DFT results

- BeMnTe2 in I-42d: LDA harmonic average of the effective mass of holes over crystal directions 0.875 m_e, maximum local spin moment 3.734 Bohr magnetons